Calculated properties

monoclinic HfZrO4 [Pc], Ar diffusing interstitially, an ordered alloy, path: the lowest for long-range travel along one line, charge 0 | DFT-HSE06 (remark: depends on the cell's size; a rival form or path lies close; not checked against measurements) | lowest principal value of the saddle's elastic dipole less the ground state's orientation average (positive if it expands the crystal): -13.9 eV | middle principal value of the saddle's elastic dipole less the ground state's orientation average (positive if it expands the crystal): 3.7 eV | highest principal value of the saddle's elastic dipole less the ground state's orientation average (positive if it expands the crystal): 13.0 eV
Si-doped anatase TiO2 (1 Si replacing Ti per 8 f.u.), (101) film at +2% biaxial strain, space group Cm, the ideal anatase cell's axes | r2SCAN+rVV10 (remark: this method missed its lab check; r2SCAN+rVV10 missed a lab check of how strain shifts anatase's soft mode) | soft-mode frequency along a: 295 cm-1 | soft-mode frequency along b: 103 cm-1 | soft-mode frequency along c: 236 cm-1 | soft-mode share of the ionic permittivity along a: 0.31 | soft-mode share of the ionic permittivity along b: 0.12 | soft-mode share of the ionic permittivity along c: 0.11
elementary step CH3CHCH* → CH2CHCH* + H* at the Al/Rh-terminated (110) surface of RhAl | optB88-vdW//rev-vdW-DF2 (remark: the same calculation in rev-vdW-DF2 missed its lab check) | activation barrier from the adsorbed reactant: 1.06 eV
Ge (Fd-3m) with Sn on 0.781% of the Ge sites (3.4×10²⁰ cm⁻³), periodic array of neutral dopants, at the undoped r2SCAN lattice, no spin-orbit coupling, conduction band edge taken at L | DFT-r2SCAN (remark: not checked against measurements) | band velocity relative to the undoped band's (corrected for the array's band folding, conduction band, at the level that one electron per dopant would reach): 1 | spectral weight kept by the unfolded band (conduction band, at the level that one electron per dopant would reach): 99 % | share of the band on Sn (conduction band, at the level that one electron per dopant would reach): 0.4 % | share of the band on the replaced atom before doping (conduction band, at the level that one electron per dopant would reach): 0.8 %
clean (110)-oriented molybdenum surface, one impact of a neutral 5 eV H atom, incident perpendicular to a 0 K slab, targeted 0.1 Å from the uppermost Mo atom, undeflected path passing 0.10 Å from a top Mo atom and 1.47 Å from one 2.1 Å below the top, at the instant of peak force on the projectile | DFT-r2SCAN (remark: not checked against measurements; one trajectory, not a mean; leaves out the loss to the electrons, which may be larger) | potential energy (relative to the slab at rest and the projectile far away): 4.94 eV
wurtzite GaN with Sc on 25% of the cation sites, (0001) film at -1% biaxial strain, one quasi-random Ga36Sc12N48 cell, single domain | DFT-r2SCAN (remark: not checked against measurements) | piezoelectric constant e33: 1.16 C/m² | piezoelectric constant e31: -0.55 C/m² | piezoelectric constant e15: -0.31 C/m² | piezoelectric constant e31,f of a clamped film: -1.04 C/m²
reaction H2* → 2 H* on Mo/Si-terminated tetragonal MoSi2(110) | RPBE//rev-vdW-DF2 (remark: not checked against measurements) | reaction energy (each species adsorbed separately): 0.20 eV
4H-SiC [P63mc], C-on-Si antisite defect neighboring a Si-site vacancy, 4H polytype, charge -3, spin 1/2, on the hexagonal site of Si and the quasi-cubic site of Si, about Cs symmetry, nucleus: C with 4 Si at 1.87 to 1.91 Å, 2.91 Å from the atom with the most spin, mean of 2 alike | DFT-HSE06 | principal ¹³C hyperfine value (smallest in size): 18.9 MHz | principal ¹³C hyperfine value (middle in size): 19.0 MHz | principal ¹³C hyperfine value (largest in size): 29.2 MHz | core-polarization part of the isotropic ¹³C hyperfine coupling: -3.01 MHz
4-atom Rh cluster on the Ir(111) surface, most favorable lying-down configuration | r2SCAN+rVV10 | shortest Rh-Rh distance within the cluster: 2.62 Å | shortest distance to a surface Ir atom: 2.56 Å | net Bader charge on the cluster: 0.24 e | net Hirshfeld spin moment on the cluster: 4.2 μB | adhesion energy against the free cluster frozen in this shape (positive if bound): 12.24 eV
2H-WS2, S-site Sn | r2SCAN+rVV10 with HSE06 band edges (remark: a charge may not be stable) | transition level above valence band (+1/0): 0.07 eV | transition level below conduction band (+1/0): 1.51 eV
solution-phase step [Cu(C3H4N2)(H2O)4]²⁺ + C3H4N2 → [Cu(C3H4N2)2(H2O)4]²⁺ (solvent: water), ligand, in any protonation state: imidazole | ωB97M-V/C-PCM//B3LYP-D4 with no outer waters (remark: the same calculation in ωB97M-V/SMD missed its lab check) | log10 of the binding constant at 25 °C: 7.3
single Li atom on unsupported graphene with a 5-7-7-5 Stone-Wales defect, at its final position after adsorption | r2SCAN+rVV10 | Bader charge of Li: 0.92 e | shortest Li-C distance: 2.18 Å
amorphous InGaZnO4 (cooled at 3 K/ps), Zn atom (neighbours O at 1.95, 1.98, 1.98 and 1.99 Å; H at 1.94 Å; nearest metal Ga at 2.95 Å; 1.94 Å from the defect) at interstitial H (charge 0; as H on metal; nearest metals Zn at 1.8 Å, Zn at 1.9 Å, Ga at 2.5 Å, Zn at 2.8 Å and Ga at 3.2 Å) | DFT-r2SCAN (remark: a learned potential made the glass; the structure isn't a minimum in HSE06; the isotropic part lacks core polarization; this form is never the stable one in HSE06) | isotropic ⁶⁷Zn hyperfine coupling: -26.8 MHz | principal ⁶⁷Zn hyperfine value (smallest in size): -13.3 MHz | principal ⁶⁷Zn hyperfine value (middle in size): -29.7 MHz | principal ⁶⁷Zn hyperfine value (largest in size): -37.5 MHz
zinc-blende GaP [F-43m], interstitial O, neutral, 1e20 defects/cm³ | r2SCAN + T-matrix and Boltzmann transport (remark: this method missed its lab check; rough, as an atom is too loosely held to be harmonic) | mean phonon-defect scattering rate from the force-constant change alone (0.5 THz): 0.0023 ns⁻¹ | mean phonon-defect scattering rate from the force-constant change alone (1 THz): 0.11 ns⁻¹ | mean phonon-defect scattering rate from the force-constant change alone (1.5 THz): 88 ns⁻¹ | mean phonon-defect scattering rate from the force-constant change alone (2 THz): 9.2 ns⁻¹ | mean phonon-defect scattering rate from the force-constant change alone (3 THz): 41 ns⁻¹
W (110), bare, HfI4 adsorbed on a full inhibitor layer of trimethoxy(propyl)silane (bound by Si(nPr)(OMe)3 → SiC5H13O2* + CH2O* + ½ H2; 2.0 per nm²), less one molecule per cell,, simulation cell cross-section 1.48 nm² | transition-state theory on r2SCAN+rVV10 (remark: not checked against measurements; the reference layer relaxed to a lower form; with estimated vibrations) | Arrhenius activation energy of molecular desorption (250 °C): 4.57 eV | log10 of the prefactor of molecular desorption in s⁻¹ (250 °C): 18.8 | log10 of the rate constant of molecular desorption in s⁻¹ (150 °C): -35.6 | log10 of the rate constant of molecular desorption in s⁻¹ (250 °C): -25.2 | log10 of the rate constant of molecular desorption in s⁻¹ (350 °C): -18.2
Cl_Se–V_Se complex with both defects in the same Se plane of free-standing monolayer 2H-WSe2 | r2SCAN+rVV10 (remark: a lower bound, as the guest's own compounds aren't counted; not checked against measurements) | formation energy when neutral (W-rich, with Cl from Cl2 gas): 1.83 eV | formation energy when neutral (Se-rich, with Cl from Cl2 gas): 3.45 eV